First-principles data

compound & space group & case & method & result & measured \\
\hline
tetragonal CsSc$_4$Ir$_{12}$Zn$_2$Sn$_2$ & I4/mmm, tetragonal & - & r2SCAN & net spin moment 0.00 μB/atom & - \\
triclinic ReTeSe & P-1, triclinic & - & HSE06 & calculated direct band gap 1.38 eV; calculated electronic band gap E$_g$ with SOC included 1.13 eV & - \\
orthorhombic MgCdZn$_3$O$_5$ & Pna2$_1$, orthorhombic & (1 1 0) slab & r2SCAN & γ$_{surf}$ 1.12 J m-2 & - \\
orthorhombic vanadium monoxide & Cmcm, orthorhombic & - & r²SCAN+U & volumetric mass density 5.55 g/cm^3; signed distance to the hull of all other phases (positive above) 19 meV per atom & VO (Fm-3m): density = 5.758 g/cm³ \\
monoclinic Li$_4$Rh$_4$Pd$_4$Pt$_4$Ge$_3$Si$_3$ & C2/m, monoclinic & - & r²SCAN+rVV10 & volumetric mass density 10.90 g/cm^3; signed distance to the hull of all other phases (positive above) 45 meV per atom; cohesive energy E$_c$ 5.15 eV per atom; total density of states (TDOS) at E$_F$ 0.26 per eV per atom & - \\
orthorhombic Li$_4$Fe$_3$CrO$_8$ & Pmma, orthorhombic & - & r²SCAN+U & calculated E$_g$ 1.40 eV & - \\
ZrMoC2 & R-3m & - & r2SCAN & formation energy from the elements -0.49 eV per atom & - \\
SnB2O4 & Pbcn & - & r2SCAN & bulk modulus K 52 GPa & - \\